| formula | space group | case | theory | remark | result |
|---|---|---|---|---|---|
| C15 LaIr<sub>2</sub> | - | -1.5% biaxial strain in the (001) plane | PET-OMAD-S (machine-learned potential) | - | energy relative to the unstrained cell 4.967 meV/atom; mean in-plane stress, positive in tension -3.047 GPa |
| Ta<sub>10</sub>Ge<sub>3</sub>Si<sub>3</sub> | Fmm2, orthorhombic | +2.4% uniaxial strain along [100] | MACE-MPA-0 (machine-learned potential) | - | energy relative to the unstrained cell 8.675 meV/atom; uniaxial stress, positive in tension 7.025 GPa |
| VAsBr | - | 2D sheet, +3% biaxial strain in its plane | SevenNet-0 (machine-learned potential) | - | energy relative to the unstrained cell 15.13 meV/atom; mean in-plane stress, positive in tension 2.322 N/m |
| BaPbS2 | R-3m | -3% uniaxial strain along [11-20], other dimensions held | PET-OMAD-S (machine-learned potential) | - | energy relative to the unstrained cell 6.950 meV/atom; uniaxial stress, positive in tension -2.617 GPa |
| MgRuSn4 | I4/mcm | -1.2% biaxial strain in the (001) plane | PET-OMat-S (machine-learned potential) | - | energy relative to the unstrained cell 3.030 meV/atom; mean in-plane stress, positive in tension -1.816 GPa |
| Pt-Sn compound PtSn<sub>4</sub> | Ccce, orthorhombic | +1.5% biaxial strain in the (001) plane | PET-OMat-S (machine-learned potential) | - | energy relative to the unstrained cell 2.973 meV/atom; mean in-plane stress, positive in tension 1.257 GPa |
| chalcopyrite copper aluminium disulphide | I-42d, tetragonal | +2% uniaxial strain along [001], other dimensions held | PBE | - | energy relative to the unstrained cell 2.428 meV/atom; uniaxial stress, positive in tension 2.180 GPa |
| HfZrSnSiO<sub>8</sub> | Pmmm, orthorhombic | +6.75% shear strain between [010] and [100] | PBEsol | - | energy relative to the unstrained cell 22.24 meV/atom; shear stress 9.243 GPa |
| barium zirconium titanium oxide Ba<sub>2</sub>ZrTiO<sub>6</sub> | P4/mmm, tetragonal | +1.6% uniaxial strain along [110] | SevenNet-l3i5 (machine-learned potential) | - | energy relative to the unstrained cell 2.592 meV/atom; uniaxial stress, positive in tension 3.616 GPa |
| InAuS3 | Cc | -0.75% biaxial strain in the (001) plane | PBEsol | - | energy relative to the unstrained cell 0.663 meV/atom; mean in-plane stress, positive in tension -0.391 GPa |
| CuAu-ordered InGaSb2 | P-4m2 | +2% biaxial strain in the (001) plane | r2SCAN | - | energy relative to the unstrained cell 5.235 meV/atom; mean in-plane stress, positive in tension 1.271 GPa |
| Li-Ag compound LiAg<sub>3</sub> | P6<sub>3</sub>/mmc, hexagonal | +3% biaxial strain in the (0001) plane, other dimensions held | MS2 | doubtful: it includes the strain energy of another functional's geometry | energy relative to the unstrained cell 11.33 meV/atom |
| InGaTe2 | I222 | -1.2% biaxial strain in the (001) plane | PET-MAD-S 1.6 (machine-learned potential) | - | energy relative to the unstrained cell 1.348 meV/atom; mean in-plane stress, positive in tension -0.588 GPa |
| rock-salt stannous telluride | Fm-3m, cubic | +2% biaxial strain in the (110) plane | PBE+SOC | - | energy relative to the unstrained cell 6.251 meV/atom; mean in-plane stress, positive in tension 1.441 GPa |
| B20 CoSi | P213 | +1.5% biaxial strain in the (001) plane | PET-MAD-S 1.6 (machine-learned potential) | - | energy relative to the unstrained cell 5.828 meV/atom; mean in-plane stress, positive in tension 5.736 GPa |
| Bi<sub>3</sub>SbS<sub>2</sub>Te<sub>4</sub> | Cm, monoclinic | +1.12% shear strain between [100] and [010] | LDA | - | energy relative to the unstrained cell 0.330 meV/atom; shear stress 0.321 GPa |
| NaBaZrBiO<sub>6</sub> | F-43m, cubic | +1.2% biaxial strain in the (001) plane | PBE | - | energy relative to the unstrained cell 3.678 meV/atom; mean in-plane stress, positive in tension 3.441 GPa |
| AlTaO<sub>4</sub> (aluminum orthotantalate) | C2/m, monoclinic | +4.5% uniaxial strain along [010] | PET-MAD-S 1.6 (machine-learned potential) | - | energy relative to the unstrained cell 20.67 meV/atom; uniaxial stress, positive in tension 12.27 GPa |
| InGa2AlO6 | Cm | +0.5% biaxial strain in the (100) plane | SevenNet-l3i5 (machine-learned potential) | - | energy relative to the unstrained cell 0.433 meV/atom; mean in-plane stress, positive in tension 1.192 GPa |
| C (carbon) | Fd-3m, cubic | +2.4% biaxial strain in the (001) plane | SCC-DFTB (tight binding) | - | energy relative to the unstrained cell 24.77 meV/atom; mean in-plane stress, positive in tension 28.12 GPa |
| L10 FeNi | P4/mmm | +1% biaxial strain in the (001) plane | PET-OMat-S (machine-learned potential) | - | energy relative to the unstrained cell 1.410 meV/atom; mean in-plane stress, positive in tension 1.972 GPa |
| K2NiF4-type dibarium stannate | - | -1.5% biaxial strain in the (001) plane | PBEsol | - | energy relative to the unstrained cell 5.105 meV/atom; mean in-plane stress, positive in tension -3.235 GPa |
| titanium chromium nitride TiCrN<sub>2</sub> | P4/mmm, tetragonal | +2.4% biaxial strain in the (110) plane, other dimensions held | MACE-MPA-0 (machine-learned potential) | - | energy relative to the unstrained cell 13.56 meV/atom; mean in-plane stress, positive in tension 9.267 GPa |
| SrSbSe<sub>2</sub>F | P4/nmm, tetragonal | -2.4% biaxial strain in the (001) plane | revPBE+D3(BJ) | - | energy relative to the unstrained cell 11.02 meV/atom; mean in-plane stress, positive in tension -3.230 GPa |